Ca2Pb3Sb2Sn (space group P-4m2, tetragonal), +2.25% [110]/[001] shear strain
functional: PET-OMAD-S (machine-learned potential)
energy relative to the unstrained cell: 0.901 meV/atom
shear stress: 0.466 GPa